First-principles data

crystal & system & functional & remark & result \\
\hline
amorphous MoO3 with 4.1 OH per nm² (a model of molybdenum's native oxide), carrying the product of Ru(dmbd)(CO)3 → Ru(dmbd)(CO)2* + CO & reaction Ru(dmbd)(CO)2* + H2 → RuH(CO)2(dmbd·H)*, 1.46 nm² cell, gas at 10 Pa & transition-state theory on r2SCAN+rVV10 & not checked against measurements; from a constrained structure, not a true saddle; its electronic state is in doubt; one patch of a glass that a learned potential made; the precursor's own reaction is doubtful; the product can fall back, so it assumes a further step that takes 1 s; with estimated vibrations & log10 of net reaction events per site per second at 150 °C, disregarding competing reactions -7.1; log10 of net reaction events per site per second at 250 °C, disregarding competing reactions -7.8; log10 of net reaction events per site per second at 350 °C, disregarding competing reactions -8.2; log10 of net reaction events per site per second at 450 °C, disregarding competing reactions -8.6 \\
Cu (111), bare & reaction Si(OH)(OtBu)3 → Si(OtBu)3* + OH* (Si(OH)(OtBu)3 = tris(tert-butoxy)(hydroxy)silane), cell footprint 1.48 nm² & RPBE//r2SCAN+rVV10 & not checked against measurements & reaction energy to the adsorbed products relative to the separated reactants (annealed surface) 2.87 eV \\
bare W(110) & reaction [C6H5N]H* + AlMe2(OiPr) → [C6H5N]AlMe(OiPr)* + CH4 (AlMe2(OiPr) = isopropoxodimethylaluminium) at a full inhibitor layer of aniline (bound by aniline → C6H6N* + ½ H2; 2.7 per nm²), 1.48 nm² cell, gas at 10 Pa & transition-state theory on optB88-vdW//r2SCAN+rVV10 & not checked against measurements; with estimated vibrations & log10 of net reaction events per site per second at 150 °C, disregarding competing reactions -2.6; log10 of net reaction events per site per second at 250 °C, disregarding competing reactions -2.4; log10 of net reaction events per site per second at 350 °C, disregarding competing reactions -2.4 \\
amorphous HfO2 with 6.7 OH per nm² & reaction MoOCl4 → MoOCl4* (in which the surface's O-H bond parts), 1.19 nm² cell, gas at 10 Pa & transition-state theory on r2SCAN+rVV10 & this method missed its lab check on sticking probabilities; a structure isn't fully relaxed; includes a rearrangement of the surface; its electronic state is in doubt; one patch of a glass that a learned potential made; other bonds change too; with estimated vibrations & log10 A (s⁻¹), reaction from the adsorbed state, 250 °C 12.1; log10[k(250 °C)/s⁻¹] for the adsorbed precursor state reacting -6.1 \\
β-Si$_{3}$N$_{4}$(0001) with surface group densities of 6.0 nm⁻² (OH) and 6.0 nm⁻² (NH) & reaction N-H* + Ru(C6H6)(chd) → N-Ru(C6H6)(chd·H)* (Ru(C6H6)(chd) = (benzene)(1,3-cyclohexadiene)ruthenium), cell footprint 1.50 nm², gas pressure set to 10 Pa & transition-state theory on r2SCAN+rVV10 & this method missed its lab check on sticking probabilities; a higher saddle may lie on the way; a lower path may exist; a spin crossing wasn't calculated; other bonds change too; the saddle may be that of another motion; the slab has a lower form; with estimated vibrations & log10 A (s⁻¹), reaction from the adsorbed state, 250 °C 13.0; log10[k(250 °C)/s⁻¹] for the adsorbed precursor state reacting -16.0 \\
bare Ru(0001) & reaction [C8H17O3P]H* + Hf(NMe2)4 → [C8H17O3P]Hf(NMe2)3* + HNMe2 (Hf(NMe2)4 = tetrakis(dimethylamido)hafnium) at a full inhibitor layer of octylphosphonic acid (bound by OctPO3H2 → PC8H18O3* + ½ H2; 5.7 per nm²), less one molecule per cell,, 1.57 nm² cell & r2SCAN+rVV10 & not checked against measurements; a lower path may exist; from a constrained structure, not a true saddle; the reference layer relaxed to a lower form & saddle-point energy relative to the isolated reactants 4.89 eV; E$_{a}$ from the adsorbed state 5.63 eV \\
Si(100)-(2×1), with one H on each dimer atom, carrying the product of Si-H* + Ru(dmpd)2 → Si-Ru(dmpd)* + Hdmpd (with further changes of bonds) & reaction RuH(dmpd)* + H2 → RuH2* + Hdmpd, cell footprint 1.18 nm² & HSE06-D3(BJ)//r2SCAN+rVV10 & not checked against measurements; a higher saddle may lie on the way; other bonds change too; the precursor's own reaction is doubtful & saddle-point energy relative to the isolated reactants 0.96 eV \\
OH-terminated amorphous InGaZnO$_{4}$ (6.9 OH nm⁻²) & reaction Ru(dmbd)(CO)3 → Ru(dmbd)(CO)2* + CO (Ru(dmbd)(CO)3 = tricarbonyl(2,3-dimethylbutadiene)ruthenium), cell footprint 1.16 nm² & r2SCAN+rVV10 & one patch of a glass that a learned potential made; the slab has a lower form & Bader net atomic charge of the reacting O at the saddle point -1.23 e; Bader net atomic charge of the reacting Ru at the saddle point 0.89 e; Bader net atomic charge of the reacting C at the saddle point 1.05 e \\
methylated amorphous SiO$_{2}$ with 2.8 Si-CH$_{3}$/nm² and 1.4 OH/nm² (model of SiOCH) & reaction O-H* + Ru(tmm)(CO)3 → O-Ru(CO)3(tmm·H)* (Ru(tmm)(CO)3 = tricarbonyl(trimethylenemethane)ruthenium) at a full inhibitor layer of (3-aminopropyl)triethoxysilane (bound by APTES + H* → SiC7H18NO2* + C2H6O; 0.7 per nm²), cell footprint 1.45 nm² & ωB97M-V//r2SCAN+rVV10 & not checked against measurements; one patch of a glass that a learned potential made; the slab may have a lower form & saddle-point energy relative to the isolated reactants 1.07 eV; E$_{a}$ from the adsorbed state 1.78 eV; ΔE‡ shift of the TS level by the inhibitor (inhibited − uninhibited, best site on each) 0.43 eV; E(adsorbed products) − E(separated reactants) -0.25 eV \\
clean TiN (100) facet & bis(acetylacetonato)dicarbonylruthenium adsorbed on a full inhibitor layer of butanethiol (bound by BuSH → C4H9S* + ½ H2; 5.6 per nm²), cell footprint 1.78 nm² & transition-state theory on optB88-vdW//r2SCAN+rVV10 & not checked against measurements; the reference layer relaxed to a lower form; with estimated vibrations & log10 of the rate constant for non-dissociative desorption in s⁻¹ at 150 °C 12.3 \\
amorphous Al2O3 with 7.2 OH per nm², carrying the product of O-H* + RuCpEt(CO)2 → O-RuEt(CO)2* + CpH & H2 adsorbed, cell footprint 1.11 nm² & transition-state theory on ωB97M-V//r2SCAN+rVV10 & not checked against measurements; one patch of a glass that a learned potential made; the precursor's own reaction is doubtful; the slab has a lower form & log10 of the rate constant for non-dissociative desorption in s⁻¹ at 150 °C 12.7; log10 of the rate constant for non-dissociative desorption in s⁻¹ at 250 °C 12.7; log10 of the rate constant for non-dissociative desorption in s⁻¹ at 350 °C 12.6; log10 of the rate constant for non-dissociative desorption in s⁻¹ at 450 °C 12.6 \\
wurtzite CoO(0001) with 5.7 bridging OH per nm² (a model of cobalt's native oxide) & reaction Ru(cymene)(chd) → Ru(cymene)* + chd (Ru(cymene)(chd) = (1,3-cyclohexadiene)(p-cymene)ruthenium), 1.40 nm² cell, gas at 10 Pa & transition-state theory on HSE06-D3(BJ)//r2SCAN+rVV10 & r2SCAN+rVV10 missed its lab check on sticking probabilities; a higher saddle may lie on the way; a lower path may exist; the saddle covers only part of the step; with estimated vibrations & log10 of net reaction events per site per second at 150 °C, disregarding competing reactions -13.6; log10 of net reaction events per site per second at 250 °C, disregarding competing reactions -11.2; log10 of net reaction events per site per second at 350 °C, disregarding competing reactions -9.5; log10 of net reaction events per site per second at 450 °C, disregarding competing reactions -8.3 \\
bare WC(0001), ending in W & MoO2Cl2 adsorbed, 0.88 nm² cell & transition-state theory on optB88-vdW//r2SCAN+rVV10 & not checked against measurements; a bond of the adsorbed molecule is much longer than in the gas; a lower, reacted state exists; a structure isn't fully relaxed & Arrhenius activation energy of molecular desorption at 250 °C 4.00 eV; log10 of the rate constant for non-dissociative desorption in s⁻¹ at 150 °C -29.5; log10 of the rate constant for non-dissociative desorption in s⁻¹ at 250 °C -20.3; log10 of the rate constant for non-dissociative desorption in s⁻¹ at 350 °C -14.2; log10 of the rate constant for non-dissociative desorption in s⁻¹ at 450 °C -9.7 \\
Ir (111), bare & reaction HfCl4 → HfCl3* + Cl* at a full inhibitor layer of (dimethylamino)trimethylsilane (bound by SiMe3(NMe2) → SiC5H14N* + ½ H2; 1.9 per nm²), less one molecule per cell,, cell footprint 1.59 nm², gas pressure set to 10 Pa & transition-state theory on optB88-vdW//r2SCAN+rVV10 & not checked against measurements; with estimated vibrations & E$_{a}$(from adsorbed state, 250 °C) in the Arrhenius rate law 0.40 eV; log10[k(250 °C)/s⁻¹] for the adsorbed precursor state reacting 9.3; log10 k$_{r}$ (reverse reaction, k$_{r}$ in s⁻¹) at 250 °C 11.4; log10 of the forward turnover frequency in s⁻¹ at 250 °C, neglecting the reverse reaction 4.1 \\
bare cubic TaN(100), distorted & reaction aniline → C6H6N* + H* (by C-H scission, on the surface's metal atoms), 1.54 nm² cell & optB88-vdW//r2SCAN+rVV10 & r2SCAN+rVV10 missed its lab check on barriers; a structure isn't fully relaxed; its electronic state is in doubt; the ideal slab's distortion is peculiar to this cell & E$_{a}$ from the adsorbed state 1.26 eV; saddle-point energy relative to the isolated reactants -0.88 eV \\